Computed values

crystal	case	theory	remark	log10 k_f(200 °C) in s⁻¹	log10 k_f(300 °C) in s⁻¹	log10 k_f(400 °C) in s⁻¹	decadic logarithm of the reactive sticking coefficient at 300 °C in the absence of blocking by the layer
the reaction Mo((CH3)3CN)2(N(CH3)2)2* → Mo((CH3)3CN)2(N(CH3)2)* + N(CH3)2* on Mo(110) precovered with 4.6 H per nm²	1.75 nm² cell	harmonic transition-state theory on rev-vdW-DF2	this method missed its lab check on clean surfaces' barriers; may be too fast, as any rise to the separated fragments isn't counted	5.9	7.2	8.1	0.0